## Ti3Pd5 (No. 123), Sr-for-Ti substitution (Sr_Ti) (next to 10 Pd and 4 Ti), 1/12 substitution
PET-MAD-S 1.6 (machine-learned potential) results
ΔE_sub: 1.93 eV

## Mo5Si3 (No. 15), Au-for-Mo substitution (Au_Mo) (6-fold site), 1/20 substitution
DFT (r2SCAN) results
ΔE_sub: 2.39 eV

## Ti2GaN (P63/mmc), Ni substituting for Ga, 1 in 8
DFT (PBEsol) results
ΔE_sub: 1.15 eV

## Al6BAs7 (R3m), Be substituting for B, 1 in 4
DFT (r2SCAN) results
ΔE_sub: -1.10 eV

## RhNiAl2 (No. 123), Ge-for-Al substitution (Ge_Al) (site 1 of 2), 1/12 substitution
WC results
remark: doubtful: it includes the strain energy of another functional's geometry
ΔE_sub: 1.36 eV

## TaSi2 (No. 153), Fe-for-Ta substitution (Fe_Ta), 1/9 substitution
SevenNet-0 (machine-learned potential) results
ΔE_sub: 1.56 eV

## ζ′-Au5Sn, Bi-for-Sn substitution (Bi_Sn), 1/4 substitution
r2SCAN+rVV10 results
ΔE_sub: 0.63 eV

## ZrSi2 (No. 15), vanadium-for-Zr substitution, 1/10 substitution
PET-OMAD-S (machine-learned potential) results
ΔE_sub: 1.56 eV

## ScI3, Ti substituting for Sc in a sheet, 1 in 8
DFT (PBEsol) results
ΔE_sub: 2.10 eV

## TaSi2C3 (No. 8), Sc-for-Ta substitution (Sc_Ta) (site 2 of 2), 1/6 substitution
DFT (PBEsol) results
ΔE_sub: -1.07 eV

## hexagonal WSi2, Ti-for-Si substitution (Ti_Si), 1/18 substitution
vdW-DF-cx results
remark: doubtful: it includes the strain energy of another functional's geometry
ΔE_sub: 0.11 eV

## C11b Ti2Pd, Mn-for-Pd substitution (Mn_Pd), 1/9 substitution
DFT (r2SCAN) results
remark: doubtful
ΔE_sub: 1.51 eV

## NiSnO3 (No. 161), Fe-for-Ni substitution (Fe_Ni), 1/8 substitution
DFT (r2SCAN) results
ΔE_sub: 0.16 eV

## Y2ScAlN4 (No. 12), Ti-for-Y substitution (Ti_Y), 1/8 substitution
MS-B86bl results
remark: doubtful: it includes the strain energy of another functional's geometry
ΔE_sub: -0.09 eV

## SiC2N4 (No. 224), Be-for-C substitution (Be_C), 1/16 substitution
hybrid DFT (HSE06) results
ΔE_sub: 3.17 eV

## Nb2Ni (No. 140), Mo-for-Nb substitution (Mo_Nb), 1/16 substitution
MACE-MPA-0 (machine-learned potential) results
ΔE_sub: 0.35 eV

## MoIr3 (P63/mmc), Ta substituting for Mo, 1 in 6
PET-OMat-S (machine-learned potential) results
ΔE_sub: -1.30 eV

## Pd2In3 (P-3m1), Ni substituting for In (6-fold site), 1 in 18
DFT (r2SCAN) results
remark: doubtful
ΔE_sub: 1.71 eV

## SrZnBiF (No. 129), Se-for-Bi substitution (Se_Bi), 1/8 substitution
r2SCAN+D3(BJ)-ATM+SOC results
remark: doubtful
ΔE_sub: -0.89 eV

## Y4AuCu2Zn (No. 166), Li-for-Au substitution (Li_Au), 1/4 substitution
DFT (PBEsol) results
ΔE_sub: 1.93 eV

## SbAsTe3 (No. 12), Si-for-Sb substitution (Si_Sb), 1/6 substitution
PET-OMat-S (machine-learned potential) results
remark: doubtful: it includes the strain energy of another functional's geometry
ΔE_sub: 0.52 eV

## Ga4N3As (No. 6), Si-for-As substitution (Si_As), 1/4 substitution
DFT (LDA) results
remark: doubtful: it includes the strain energy of another functional's geometry
ΔE_sub: 0.50 eV

## In3NP2 (No. 8), C-for-N substitution (C_N) (site 2 of 2), 1/6 substitution
MACE-MPA-0 (machine-learned potential) results
ΔE_sub: 1.56 eV

## TaW4MoN6 (P3m1), As substituting for N (site 2 of 6), 1 in 24
DFT (r2SCAN) results
ΔE_sub: 0.75 eV